First-principles data

A 2D form of monoclinic MnSn₂O₂Cl₂ [#12] (number of layers: 2) was studied in vdW-DF-cx (remark: not the ground state), where its magnetic moment equals 0.71 μ_B/atom.

The (100) surface of LaCoNiAs2 [I-4m2] (6.1 Å film) was studied in hybrid DFT (HSE06), where its magnetic moment equals 0.38 μ_B/atom.

Within BEEF-vdW, triclinic GeCr₂VSe₂S₄ [#1] is found to have a magnetic moment of 0.73 μ_B/atom.

Within DFT (r2SCAN), CsCl-type SmRh is found to have a magnetic moment of 2.68 μ_B/atom.

Within r²SCAN+rVV10, rhombohedral intermetallic Co₃Cu [#166] is found to have a magnetic moment of 1.36 μ_B/atom.

Sr8RuIrO12 [R-3] was studied in hybrid DFT (HSE06), where its magnetic moment equals 0.14 μ_B/atom.

tetragonal intermetallic Ti₃CoPd₂ [#123] was studied in SOGGA, where its magnetic moment equals 0.08 μ_B/atom.

Within DFT-PBEsol, orthorhombic manganese cobalt boride MnCo₃B₂(110) [#42] (3.6-Å-thick slab) is found to have a magnetic moment of 1.06 μ_B/atom.